transition-state theory on rev-vdW-DF2//r2SCAN+rVV10 predicts that the reaction MoO2Br* + H2 → MoHOBr(OH)* on amorphous HfO₂ with 6.7 OH per square nanometre, following O-H* + MoO₂Br₂ → O-MoO₂Br* + HBr (surface cell area 1.19 nm², p = 10 Pa) (remark: not checked against measurements; one patch of a glass that a learned potential made; with estimated vibrations) has a log k (base 10, k in s⁻¹) for the surface reaction from the adsorbed state at 250 °C of -3.5.